First-principles data

* hydroxylated (101) surface of α-cristobalite SiO2, 4.9 OH nm⁻², all single silanols, reaction O-Hf(C5H5)2Cl* + H2O → O-Hf(C5H5)2(OH)* + HCl (co-reactant's ligand exchange; following O-H* + HfCp2Cl2 → O-Hf(C5H5)2Cl* + HCl; the grafted Hf is bonded to one O of the surface), slab model with a 1.63 nm² lateral cell: r2SCAN+rVV10 Hf-O bond length of the newly formed bond in the product 2.00 angstrom, H-O bond length of the newly formed bond in the product 0.99 angstrom